At the DFT-r2SCAN level, HfTa4Mo (C2/m) shows a L* value of 77, a color coordinate a* of 3, a colour coordinate b* of 4 and a metric chroma C*$_{ab}$ of 5.
At the DFT-r2SCAN level, CoCaPN (P4/nmm, #129) shows a L* value of 61, a color coordinate a* of -5, a colour coordinate b* of -2 and a metric chroma C*$_{ab}$ of 6.
At the DFT-r2SCAN level, CaAuInAl intermetallic (Amm2, #38) shows a L* value of 80, a color coordinate a* of 2, a colour coordinate b* of -3 and a metric chroma C*$_{ab}$ of 4.
According to DFT-r2SCAN, Ce$_{2}$NiN$_{2}$ (cerium nickel nitride) (I4/mmm, #139) has a L* value of 74, a color coordinate a* of -2, a colour coordinate b* of 9 and a metric chroma C*$_{ab}$ of 9.
At the DFT-r2SCAN level, La$_{2}$NiCu$_{5}$ intermetallic (Cmcm, #63) shows a L* value of 80, a color coordinate a* of 3, a colour coordinate b* of 3 and a metric chroma C*$_{ab}$ of 4.
According to DFT-r2SCAN, Ba3Zn8Al3 (Immm) has a L* value of 84, a color coordinate a* of -2, a colour coordinate b* of 2 and a metric chroma C*$_{ab}$ of 2.
At the DFT-r2SCAN level, BaPdCuIn intermetallic (R3m, #160) shows a L* value of 75, a color coordinate a* of 0.00, a colour coordinate b* of 4 and a metric chroma C*$_{ab}$ of 4.
At the DFT-r2SCAN level, Pt$_{6}$CuGa$_{2}$ intermetallic (P4$_{2}$/mnm, #136) shows a L* value of 82, a color coordinate a* of 1, a colour coordinate b* of 5 and a metric chroma C*$_{ab}$ of 5.
According to DFT-r2SCAN, Sr$_{2}$NiPt$_{3}$Ge$_{4}$ (strontium nickel platinum germanide) (P$\bar{4}$m2, #115) has a L* value of 80, a color coordinate a* of 4, a colour coordinate b* of 8 and a metric chroma C*$_{ab}$ of 9.
At the DFT-r2SCAN level, CaLa2PdIn3Ge2 (Amm2) shows a L* value of 79, a color coordinate a* of 0.00, a colour coordinate b* of 4 and a metric chroma C*$_{ab}$ of 4.
At the DFT-r2SCAN level, Ta$_{5}$AlP$_{2}$ (tantalum aluminum phosphide) (I4/mcm, #140) shows a L* value of 79, a color coordinate a* of -2, a colour coordinate b* of 5 and a metric chroma C*$_{ab}$ of 5.
According to DFT-r2SCAN, Ru$_{3}$PtGa$_{4}$ intermetallic (Pmmm, #47) has a L* value of 73, a color coordinate a* of -4, a colour coordinate b* of 0.00 and a metric chroma C*$_{ab}$ of 4.
According to DFT-r2SCAN, LaPtZn$_{2}$ intermetallic (Cmcm, #63) has a L* value of 79, a color coordinate a* of -1, a colour coordinate b* of 1 and a metric chroma C*$_{ab}$ of 1.
According to DFT-r2SCAN, Sr$_{6}$Pd$_{5}$ intermetallic (Immm, #71) has a L* value of 80, a color coordinate a* of 0.00, a colour coordinate b* of 9 and a metric chroma C*$_{ab}$ of 9.
According to DFT-r2SCAN, Ag$_{5}$Zn$_{6}$Ga intermetallic (Immm, #71) has a L* value of 89, a color coordinate a* of -1, a colour coordinate b* of 1 and a metric chroma C*$_{ab}$ of 1.
At the DFT-r2SCAN level, Sc$_{2}$ZrAlO (scandium zirconium aluminum oxide) (P4/mmm, #123) shows a L* value of 80, a color coordinate a* of -1, a colour coordinate b* of 2 and a metric chroma C*$_{ab}$ of 3.